Calculated properties

| Compound | Space group | Theory | Result |
|---|---|---|---|
| AlZnGdGe2 | #156 | r²SCAN | Zn–Ge nearest-neighbor distance 2.50 Å; Al–Ge nearest-neighbor distance 2.54 Å; Gd–Ge nearest-neighbor distance 2.95 Å |
| Bi3O2F5 | #62 | r²SCAN | Bi–O nearest-neighbor distance 2.21 Å; Bi–F nearest-neighbor distance 2.31 Å |
| Ac3WO6Cl3 | P63/m | r²SCAN | W–O nearest-neighbor distance 1.94 Å; Ac–O nearest-neighbor distance 2.52 Å; Ac–Cl nearest-neighbor distance 3.05 Å |
| Li4MnFe3B4O12 | #1 | r2SCAN+U | B–O nearest-neighbor distance 1.37 Å; Li–O nearest-neighbor distance 1.88 Å; Fe–O nearest-neighbor distance 1.97 Å; Mn–O nearest-neighbor distance 2.06 Å |
| SrIn2As | Amm2 | r2SCAN+rVV10 | In–As nearest-neighbor distance 2.83 Å; Sr–As nearest-neighbor distance 3.13 Å |
| AgMg5 | #123 | r²SCAN | Mg–Ag nearest-neighbor distance 2.85 Å; smallest magnesium–magnesium separation d_min 3.10 Å |
| Rh5WV4 | #47 | r²SCAN | V–Rh nearest-neighbor distance 2.66 Å; W–Rh nearest-neighbor distance 2.69 Å |
| LiTlBaCl4 | P21/m | r2SCAN+rVV10 | Li–Cl nearest-neighbor distance 2.28 Å; Ba–Cl nearest-neighbor distance 3.05 Å; Tl–Cl nearest-neighbor distance 3.10 Å |